Computed values

Crystal  Case  Functional  Average length of the stretching bonds [angstrom]  Bond-parallel Cartesian force constant k∥ between the two bonded atoms [eV/Å²]  H···O hydrogen-bond length [angstrom]
α-cristobalite SiO2(101) surface with 4.9 single silanol groups per nm²  band of the O-H stretch of weakly hydrogen-bonded OH bonded to Si (the higher in wavenumber of 2 such; 3 modes per cell) at the reacting site before the step O-H* + Hf(OiPr)4 → O-Hf(OiPr)3* + iPrOH, 1.6 nm² cell  r2SCAN+rVV10  0.964  48.9  2.55